First-principles data

Cl on O's site in amorphous In-Ga-Zn oxide (In:Ga:Zn = 1:1:2), mean over sites
functional: HSE06 (relaxed in HSE06)
remark: a learned potential made the glass; not checked against measurements; the sites that gave a value needn't be typical
Fermi level, counted upwards from the conduction band minimum, at which the ion takes two electrons and parts into a neutral O vacancy and a distant ion (charge +1): 0.31 eV

F on O's site in amorphous In-Ga oxide (In:Ga = 1:1), at an O site originally bonded to Ga at 1.83 Å, In at 2.11 Å, In at 2.16 Å
functional: DD-PBE0
remark: a learned potential made the glass; not checked against measurements; one site in one model
Fermi level, counted upwards from the conduction band minimum, at which the ion takes two electrons and parts into a neutral O vacancy and a distant ion (charge +1): 0.26 eV

fluorine substituting for oxygen in amorphous InGaZnO4 generated with a cooling rate of 3 K/ps, O site, first coordination shell in the undefected structure: 2 Ga (1.84, 1.86 Å) + 1 In (2.20 Å)
functional: DD-PBE0
remark: a learned potential made the glass; not checked against measurements; one site in one model
Fermi level, counted upwards from the conduction band minimum, at which the ion takes two electrons and parts into a neutral O vacancy and a distant ion (charge +1): 0.07 eV

F-doped amorphous Ga-Zn-O (one F_O, Ga:Zn = 1:1), at the position of a host O atom formerly bound to Ga (1.85 Å), Ga (1.86 Å) and Ga (1.87 Å)
functional: HSE06 hybrid DFT
remark: a learned potential made the glass; not checked against measurements; one site in one model
Fermi level, counted upwards from the conduction band minimum, at which the ion takes two electrons and parts into a neutral O vacancy and a distant ion (charge +1): -0.31 eV